RPBE//rev-vdW-DF2 predicts that atomic H on CHC-precovered Rh(111) (4.0 CHC/nm²) (supercell area of 1.01 nm²) (remark: the same calculation in rev-vdW-DF2 missed its lab check on clean surfaces; the surface itself rearranges) has a formation energy with H2(g) as the reference state of -0.41 eV and an adsorption energy penalty vs. the clean surface (positive = weaker binding) of -0.04 eV. DD-PBE0 gives (H2)_i in a-InZnO (In:Zn = 1:5) (averaged over sites adjacent to voids, EF at the CBM, relative to H2 gas) (remark: a learned potential made the glass; not checked against measurements) a ΔEf of undissociated H2 in the 0 charge state of 0.52 eV. rev-vdW-DF2 predicts that BH2 on the (111) surface of molybdenum (remark: this method missed its lab check) has a formation energy with BH3(g) and H2(g) as reference states of -2.52 eV. DD-PBE0 gives nitrogen incorporated in place of oxygen in the amorphous Ga2O3 network (at an O site with original Ga–O bond lengths of 1.81, 1.89 and 1.90 Å, EF at the CBM, referenced to ½N2 and ½O2) (remark: a learned potential made the glass; not checked against measurements, and a related check on crystals missed; one site in one model) a defect formation energy, q = +1 of 6.65 eV and a defect formation energy, q = -1 of 2.81 eV. optB88-vdW//rev-vdW-DF2 gives CH3CH2CH2 adsorbed on (10-11)-oriented ε-TaN terminated by nitrogen atoms (remark: the same calculation in rev-vdW-DF2 missed its lab check) a formation energy with CH4(g) and H2(g) as reference states of 0.62 eV. HISS predicts that an N vacancy near the interface of Si3N4 on the polar faces of GaN (5.3 Å into the amorphous Si3N4 from interface 2, the N face, (000-1), of GaN against Si3N4, at a site bonded to 3 Si, Fermi level at the VBM of GaN, against N2 molecules) (remark: one site in one model; includes a wider rearrangement of the stack; not checked against measurements) has a formation energy (q = +2) of -0.86 eV. r2SCAN+rVV10//rev-vdW-DF2 gives BH on the (111) surface of iridium (remark: the same calculation in rev-vdW-DF2 missed its lab check) a formation energy with BH3(g) and H2(g) as reference states of -2.36 eV. rev-vdW-DF2 gives SiHI adsorbed on Si-terminated PtSi(011) (axes b < a < c) (remark: this method missed its lab check) a ΔE_form with SiH4, HI and H2 gases as the energy reference of -1.47 eV.